formula; symmetry; case; functional; remark; result
2H-aluminum nitride; -; (Sc_{Al} + N_{i}) complex, charge +1, spin 1, about Cs symmetry, nucleus: Sc with 6 N at 2.02 to 2.55 Å, part of the defect, 2.14 Å from the atom with the most spin; DFT-HSE06; not checked against measurements; "eQV_zz/h at the ⁴⁵Sc nucleus -39.9 MHz; asymmetry parameter η 0.26"
loss of one H atom from adsorbed CH2N to the Al/Ru-terminated RuAl(110) surface, leaving HCN* and H*; -; -; rev-vdW-DF2; not checked against measurements; energy of reaction with all species adsorbed separately -0.28 eV
β-Si3N4(0001) functionalized with NH2 at 6.0/nm² and NH at 6.0/nm²; -; "band of the rock of NH2 bonded to Si (mixed with the motion of the slab's own bonds; 7 modes per cell) at the reacting site before the step N-H* + HfI4 → N-HfI3* + HI, simulation cell of 1.5 nm²"; rev-vdW-DF2; not checked against measurements; per-cell infrared absorption intensity for light polarized normal to the surface 6.6 km/mol
cubic Y2O3; Ia-3; N on O's site next to N on O's site, charge +3, spin 1/2, about C1 symmetry, nucleus: Y with 4 O at 2.15 to 2.19 Å and 2 N at 2.42 Å, 2.42 Å from the atom with the most spin; DFT-HSE06; the isotropic part lacks core polarization; "⁸⁹Y isotropic hyperfine coupling constant 9.32 MHz; anisotropic ⁸⁹Y hyperfine parameter b (A∥ = a + 2b) -4.63 MHz"
hafnium silicate (HfSiO4); #141; Nb_{Si} center; DFT-HSE06; -; "Nb–O nearest-neighbour bond length for charge -4 1.98 angstrom; off-center displacement of Nb (charge state -4) 0.45 angstrom; Nb–O nearest-neighbour bond length for charge -5 2.01 angstrom; off-center displacement of Nb (charge state -5) 0.51 angstrom"
F-43m SiGe containing 3.7×10²⁰ cm⁻³ of Tl_Si defects (1.56% of Si sites); -; ordered alloy phase, periodic dopants in the neutral charge state, undoped r2SCAN lattice vectors, spin-orbit effects omitted; LAK on r2SCAN geometries; not checked against measurements; calculated undoped host band gap 1.111 eV
hydroxyl-terminated wurtzite ZnO(0001) with bridging OH at a surface density of 5.6 nm⁻²; -; C atom (bonded to 2 H and C, and to O of the surface) of intact adsorbed C2H4, surface concentration Γ = 0.92 nm⁻²; HSE06 ΔSCF on r2SCAN+rVV10 geometries; "not checked against measurements; the slab has an unscreened polarization field; a bond of the surface opens"; C 1s binding energy shift relative to C bonded to 2 H and C in gas-phase C2H4 -1.42 eV
a 6-atom Mn cluster on Cu(100); -; unreacted with the surface; DFT-PBEsol; "the same calculation in r2SCAN+rVV10 missed its lab check; a larger cell may hold a lower, longer shape"; energy of the heaped or upright form relative to the flat-lying form 0.75 eV
O(2×2)/Ru(0001) surface with hcp-site O at 1/4 ML coverage; -; Mo atom (bonded to 4 N, and to O and Ru of the surface) of intact adsorbed Mo(NtBu)2(NMe2)2, surface concentration Γ = 0.57 nm⁻²; PBEsol ΔSCF on r2SCAN+rVV10 geometries; "not checked against measurements; less sure for a transition metal in a compound"; core-level Mo 3d5/2 binding-energy shift (relative to Mo bonded to 4 N in gaseous Mo(NtBu)2(NMe2)2, after adding the adsorbate-free surface's work function) -0.33 eV
boron nitride (BN); #216; Fe_{B} center, charge 0, spin 5/2, about Td symmetry, nucleus: N with 3 B at 1.53 Å and 1 Fe at 1.81 Å, 1.81 Å from the atom with the most spin, mean of 4 alike; DD-PBE0 on HSE06 geometries; -; "¹⁴N Fermi contact hyperfine constant 2.03 MHz; ¹⁴N dipolar HFCC A_dip (A∥ = A_iso + 2A_dip) 1.77 MHz; ¹⁴N nuclear quadrupole coupling constant -1.67 MHz; Voronoi spin population of the atom 0.178 electrons"
surface reaction CH3CH2I_ads → C2H5_ads + I_ads on Rh(111) with 9.9 × 10¹⁴ cm⁻² of preadsorbed CO; -; A = 1.01 nm²; harmonic transition-state theory on rev-vdW-DF2; "this method missed its lab check on clean surfaces' barriers; any barrier to entering the layer is left out"; log10 of the reactive sticking probability at 300 °C, assuming no blocking by the layer -4.7
single Pb atom on free-standing ML 1T-HfSe2 with a top-bottom Se vacancy pair at the shortest possible separation; -; -; rev-vdW-DF2 on r2SCAN+rVV10 geometries; "not checked against measurements; may not be converged; the empty opening is metastable; leaving the opening costs more"; permeation barrier across the sheet, referenced to the landing site 0.61 eV
Pmc2₁ MgZnO2 with an Ce-for-Zn substitution level of 3.12% (6.6×10²⁰ cm⁻³); -; ordered alloy phase, periodic dopants in the neutral charge state, undoped r2SCAN lattice vectors, spin-orbit effects omitted; DFT-r2SCAN; "the same calculation in HSE06 missed its lab check; its carriers are neither clearly free nor bound"; calculated dopant-induced band-gap change ΔEg between host-derived band edges 0.021 eV
bare α-Al2O3(0001); -; "surface O atom (bonded to 5 Al; 2.1 Å below the adsorbate-free surface's top heavy atom; one of 3 alike) beside reacted SiMe2Cl2 (split into C2H6ClSi (on O) and Cl (on Al)), coverage 0.73 per nm²"; r2SCAN ΔSCF on r2SCAN+rVV10 geometries; "its lab check passed, but had no case like this; other products may be lower"; "O 1s binding energy (referenced to the vacuum level of the adsorbate-free surface, calibrated to one measured line) 535.88 eV; O 1s chemical shift referenced to the substrate's own O 1s line 0.54 eV; O 1s initial-state shift vs. the substrate line 0.60 eV; core-hole screening contribution to the O 1s BE shift relative to the substrate signal -0.06 eV"
amorphous indium gallium zinc oxide with an atomic ratio of In:Ga:Zn = 2:1:3; -; O atom (bonded to 2 In and 1 Zn at 1.97 to 2.10 Å), quenched sample no. 3, free of defects; DFT-r2SCAN; "such values missed their lab check; a learned potential made the glass"; "¹⁷O QCC (C_Q) 4.32 MHz; electric field gradient asymmetry parameter 0.57"
polar orthorhombic hafnium oxide; #29; (N_{O} + Sc_{Hf}) complex, charge +1, spin 1/2, on the O site with 3 Hf at a mean 2.10 Å, about C1 symmetry, nucleus: Sc with 6 O at 1.99 to 2.27 Å and 1 N at 2.08 Å, part of the defect, 2.08 Å from the atom with the most spin; r2SCAN on HSE06 geometries; "not checked against measurements; the electron may be partly the host's own"; eQV_zz/h at the ⁴⁵Sc nucleus 25.1 MHz
In2O3 in the amorphous state; -; O atom (bonded to 3 In at 2.05 to 2.07 Å), quenched sample no. 5, free of defects; DFT-r2SCAN; "such values missed their lab check; a learned potential made the glass"; "¹⁷O QCC (C_Q) 6.38 MHz; electric field gradient asymmetry parameter 0.27"
rock salt AlN with Sr on 8.33% of the cation sites and Zr on 8.33% of the cation sites; -; stress-free, one quasi-random Al40Sr4Zr4N48 cell; r2SCAN+rVV10; -; crystal volume per cation-sublattice site 19.14 Å³
amorphous In-Zn oxide (In:Zn = 5:1); -; "In atom (bonded to 6 O; 3.86 Å from the defect) at an O vacancy (charge +2; the missing O was bonded to 3 In; nearest metals In at 2.2 Å, In at 2.4 Å, In at 2.7 Å, Zn at 2.9 Å and In at 3.4 Å)"; DFT-r2SCAN; "not checked against measurements; a learned potential made the glass; without the cell's charged background, about 0.2 eV higher per unit of positive charge; with the core hole its sign may differ"; "ΔEB(In 1s, initial state) with respect to the pristine-film In average -0.02 eV; initial-state indium 1s core-electron binding energy minus that of the same atom without the defect 0.36 eV"
gas-phase reaction WOFI3 + HI → WOI4 + HF; -; -; r2SCAN-D4//ωB97X-D3(BJ); the same calculation in ωB97M-V missed its lab check on activation energies; activation enthalpy at 298 K relative to the separated reactants on the singlet surface 46.1 kJ mol⁻¹
beta-Ga2O3; C2/m; P on O's site, on the 4i site with 3 Ga neighbours at a mean 1.87 Å; r2SCAN with HSE06 band edges; "an unsure finite-size correction; the host's gap may be too narrow; the carriers probably lie mostly on the host's atoms; this method missed its lab check"; "ε(+7/+5) − Ev 0.83 eV; Ec − ε(+7/+5) 3.37 eV"
amorphous In-Ga-O with In:Ga = 3:1; -; "O atom (bonded to 3 In and 1 Ga; to 2 In and 1 Ga without the defect; 3.86 Å from the defect) at interstitial H (charge -1; as a hydroxyl; nearest metals In at 2.6 Å, In at 2.6 Å, In at 2.7 Å, In at 2.7 Å and In at 3.1 Å)"; DFT-r2SCAN; "such values missed their lab check; a learned potential made the glass; metals trap two of the electrons, and in HSE06 such forms are almost never as stable as charge +1; includes a lasting rearrangement of the glass"; "¹⁷O QCC (C_Q) 3.60 MHz; electric field gradient asymmetry parameter 0.74"
the aqueous cleavage of the In-N bond of In(OH)2(H2O)-NHIn(OH)2(H2O) (a cluster model of InN) by H2O2 (keeping its O-O bond); -; 3 further explicit waters, etchant at 1 mol/L, a path on which the metal first binds the new group; ωB97M-V/SMD//B3LYP-D4; "this method missed its lab check; the metal has fewer neighbors than in many solids, so may react far more easily than its film; the metal may hold too few waters; ωB97M-V's barriers on metals are below measured ones; forms with a further bridge, which can be much lower, were left out"; "maximum Gibbs energy rise from the reactants or any minimum to a later transition state at 25 °C 59.7 kJ mol⁻¹; decadic logarithm of the Eyring–Polanyi rate per bond in s⁻¹ at 25 °C with etchant at 1 mol dm⁻³ 2.3"
(Zn, W) co-doped layered hexagonal GaN with 12.5% Zn and 4.17% W on the cation sites, layers held flat; -; stress-free, Ga40Zn6W2N48 SQS supercell, one configuration; HSE06 on r2SCAN+rVV10 geometries; this method missed its lab check; calculated VBM–CBM gap (counting any defect levels) 2.17 eV
Si(110), with one F on each top Si atom; -; etch step (*Si)(*SiF)2SiF + F2(g) → (*Si)(*SiF)SiF2 + *SiF2 (F2 breaking the Si-Si chain bond), 1.25 nm² cell; RPBE//r2SCAN+rVV10; "not checked against measurements; the molecule's second half may instead land elsewhere or escape"; E(product) − E(separated reactants) -5.55 eV
the gas-phase abstraction Rh(EtCp)(CO)2 + CH3 → Rh(cyclo[C(CH2CH2)CHCHCHCH])(CO)2 + CH4; -; -; ωB97M-V//ωB97X-D3(BJ); this method missed its lab check on activation energies; enthalpy barrier at 298 K with respect to the free reactants on the doublet potential energy surface 53.7 kJ mol⁻¹
Ge(111) with one F on each top Ge atom; -; "etch step (*Ge)2GeF2 + Cl(g) → (*Ge)GeClF2 + *Ge• (Cl• breaking the Ge-Ge back bond; once the site has reacted with 1 F2), cell area 1.25 nm²"; HSE06-D3(BJ)//r2SCAN+rVV10 with a ωB97M-V cluster correction; "not checked against measurements; an adsorbed atom starts beneath the surface; the path was followed in a higher electronic state; without the halogen atom's spin-orbit coupling"; E(product) − E(separated reactants) -1.93 eV
a shorted capacitor of polar (Pca21) Hf0.5Zr0.5O2 (001) between Ti-ended TiN(111) electrodes; -; 8 cation planes thick, ordered alloy, rock-salt TiN strained to fit the film, abrupt single-domain model, polarization counted from cubic fluorite, with Nb in place of the metal of the electrode's first plane at its top interface, polarized away from the top interface; TASK on r2SCAN+rVV10 geometries; "the same calculation in HSE06 missed its lab check; the film became distorted at an interface"; "n-type SBH (polarization away from the interface) 1.24 eV; n-type Schottky barrier with polarisation pointing towards the interface 0.51 eV; p-type SBH (polarization away from the interface) 4.07 eV; EF − EV at the interface that the polarisation points towards 4.80 eV"
clean Ag(111); -; ordered monolayer of the carboxylic acid C7H5F9O2 (R-COOH → RCOO* + ½ H2, R = 1H,1H,2H,2H-perfluorohexyl), 2.78 × 10¹⁴ molecules/cm², 1 per cell; r2SCAN+rVV10 on rev-vdW-DF2 geometries; "this kind of calculation missed its lab check; such changes were mostly too negative"; work function shift ΔΦ on coating 1.23 eV
aqueous cleavage of the Si-B bond of SiH2(OH)-BH3⁻ (a cluster model of boron-doped silicon) by HF with H3O⁺; -; direct reaction with 1 M pre-associated etchant without forming an adduct, 3 extra explicit solvent waters; r2SCAN-D4/SMD//B3LYP-D4; this method missed its lab check; "maximum Gibbs energy rise from the reactants or any minimum to a later transition state at 25 °C 49.8 kJ mol⁻¹; base-10 logarithm of the per-bond Eyring rate in s⁻¹ at 25 °C and a pre-associated etchant concentration of 1 mol L⁻¹ 4.1"
amorphous indium gallium zinc oxide with an atomic ratio of In:Ga:Zn = 3:1:1; -; "O atom (bonded to 1 In and 2 Ga; 2.61 Å from the defect) at interstitial H (charge +1; as a hydroxyl; nearest metals In at 2.4 Å, Zn at 2.6 Å, In at 2.6 Å, In at 2.9 Å and Ga at 3.0 Å)"; HSE06 on r2SCAN geometries; "such values missed their lab check; a learned potential made the glass"; ¹⁷O QCC (C_Q) 5.14 MHz
nickel (Ni); #225; non-close-packed step running along [11-2] on the (111) surface, no reconstruction, monolayer-high, from the (354) vicinal surface with 9.8 Å wide terraces; LDA on rescaled PBEsol geometries; such dipoles came out smaller than the few measured ones; step-edge dipole p_step per unit cell along the step (positive if the work function drops) 0.308 D